{"formula": "KTaₓSb₁₋ₓO₃ (x = 0.5)/SrₓPb₁₋ₓTiO₃ (x = 0.5) heterojunction, (001) orientation, at the in-plane lattice constant of CaZr₀.₇₅Ti₀.₂₅O₃", "xc": "a dielectric-dependent hybrid+SOC", "hole barrier from the first layer into the second [eV]": -1.49, "calculated first layer's gap [eV]": 5.15, "calculated second layer's gap [eV]": 2.69}
{"formula": "MgₓZn₁₋ₓO (x = 0.125)/CdₓZn₁₋ₓO (x = 0.1875) heterojunction, (101̄0) orientation, at the in-plane lattice constant of Cd₀.₁₈₇₅Zn₀.₈₁₂₅O", "xc": "HSE06+SOC", "remark": "this method failed a lab check: barrier for holes", "hole barrier from the first layer into the second [eV]": -0.129}
{"formula": "LaGaₓSc₁₋ₓO₃ (x = 0.75)/LaScO₃ heterojunction, (001) orientation, at the in-plane lattice constant of K₀.₅Ag₀.₅TaO₃", "xc": "a dielectric-dependent hybrid+SOC", "hole barrier from the first layer into the second [eV]": -0.0406, "calculated first layer's gap [eV]": 6.40, "calculated second layer's gap [eV]": 6.21}
{"formula": "AlₓGa₁₋ₓN (x = 0.1875)/In₀.₁₈₇₅Al₀.₄₃₇₅Ga₀.₃₇₅N heterojunction, (0001) orientation, at the in-plane lattice constant of Al₀.₁₈₇₅Ga₀.₈₁₂₅N", "xc": "HSE06+SOC", "remark": "this method failed a lab check: barrier for holes", "hole barrier from the first layer into the second [eV]": -0.0774}
{"formula": "Al0.125Ga0.875N/GaN on GaN(0001)", "xc": "HSE06+SOC", "remark": "this method failed a lab check: barrier for holes", "hole barrier from the first layer into the second [eV]": -0.116}
{"formula": "GaAs/MgS heterojunction, (110) orientation, at the in-plane lattice constant of Ge", "xc": "HSE06+SOC", "hole barrier from the first layer into the second [eV]": 2.69, "calculated first layer's gap [eV]": 1.31, "calculated second layer's gap [eV]": 4.53}
{"formula": "K₀.₅Ag₀.₅Ta₀.₅Nb₀.₅O₃/SrTiO₃ heterojunction, (001) orientation, at the in-plane lattice constant of K₀.₅Ag₀.₅Ta₀.₅Nb₀.₅O₃", "xc": "a dielectric-dependent hybrid+SOC", "hole barrier from the first layer into the second [eV]": 0.0170, "calculated first layer's gap [eV]": 3.11, "calculated second layer's gap [eV]": 3.40}
{"formula": "LaAlₓSc₁₋ₓO₃ (x = 0.5)/SrHfₓSn₁₋ₓO₃ (x = 0.5) heterojunction, (001) orientation, at the in-plane lattice constant of Ba₀.₅Pb₀.₅Zr₀.₅Ge₀.₅O₃", "xc": "a dielectric-dependent hybrid+SOC", "hole barrier from the first layer into the second [eV]": 0.683, "calculated first layer's gap [eV]": 6.21, "calculated second layer's gap [eV]": 6.90}
{"formula": "KₓNa₁₋ₓTaO₃ (x = 0.5)/LaGaO₃ heterojunction, (001) orientation, at the in-plane lattice constant of SrTiO₃", "xc": "a dielectric-dependent hybrid+SOC", "hole barrier from the first layer into the second [eV]": -0.111, "calculated first layer's gap [eV]": 4.01, "calculated second layer's gap [eV]": 5.78}
{"formula": "PbSnO₃/KₓNa₁₋ₓSbO₃ (x = 0.5) heterojunction, (001) orientation, at the in-plane lattice constant of KTaO₃", "xc": "a dielectric-dependent hybrid+SOC", "hole barrier from the first layer into the second [eV]": 0.932, "calculated first layer's gap [eV]": 3.18, "calculated second layer's gap [eV]": 1.95}
{"formula": "lead hafnate/BiAlxY1−xO3 (x = 0.5) heterojunction, (001) orientation, at the in-plane lattice constant of KTa0.75Nb0.25O3", "xc": "a dielectric-dependent hybrid+SOC", "hole barrier from the first layer into the second [eV]": 0.311, "calculated first layer's gap [eV]": 3.05, "calculated second layer's gap [eV]": 3.59}
{"formula": "AlₓGa₁₋ₓN (x = 0.9375)/AlₓGa₁₋ₓN (x = 0.75) heterojunction, (0001) orientation, at the in-plane lattice constant of GaN", "xc": "HSE06+SOC", "remark": "this method failed a lab check: barrier for holes", "hole barrier from the first layer into the second [eV]": -0.0633}
{"formula": "BaZrO₃/BaSnO₃ heterojunction, (001) orientation, at the in-plane lattice constant of BaSnO₃", "xc": "a dielectric-dependent hybrid+SOC", "hole barrier from the first layer into the second [eV]": 0.110, "calculated first layer's gap [eV]": 5.26, "calculated second layer's gap [eV]": 3.03}
{"formula": "β-Al0.25In0.25Ga1.5O3/β-Al0.25In0.5Ga1.25O3 on β-Al0.25In0.5Ga1.25O3(−201)", "xc": "a dielectric-dependent hybrid+SOC", "remark": "this method failed a lab check: barrier for holes", "hole barrier from the first layer into the second [eV]": -0.186}
{"formula": "β-(InₓGa₁₋ₓ)₂O₃ (x = 0.25)/β-Al₀.₂₅In₀.₅Ga₁.₂₅O₃ heterojunction, (2̄01) orientation, at the in-plane lattice constant of β-In₀.₅Ga₁.₅O₃", "xc": "a dielectric-dependent hybrid+SOC", "remark": "this method failed a lab check: barrier for holes", "hole barrier from the first layer into the second [eV]": -0.0587}
{"formula": "β-(AlₓGa₁₋ₓ)₂O₃ (x = 0.375)/β-Al₀.₂₅In₀.₂₅Ga₁.₅O₃ heterojunction, (001) orientation, at the in-plane lattice constant of β-Ga₂O₃", "xc": "a dielectric-dependent hybrid+SOC", "remark": "this method failed a lab check: barrier for holes", "hole barrier from the first layer into the second [eV]": -0.0360}